Computed values

Formula  Case  Method  Remark  C_Q(⁶⁷Zn) [MHz]
InGaZnO4 in the amorphous phase  Zn atom (bonded to 4 O; 3.58 Å from the defect) at an O vacancy holding one H (charge -1; as H on metal; the missing O was bonded to 1 Ga and 2 Zn; nearest metals Zn at 1.9 Å, Ga at 2.0 Å, Zn at 2.1 Å, Ga at 2.6 Å and Zn at 2.9 Å)  LAK on r2SCAN geometries  such values missed their lab check; a learned potential made the glass; metals trap two of the electrons, and in HSE06 such forms are almost never as stable as charge +1; includes a lasting rearrangement of the glass  -19.2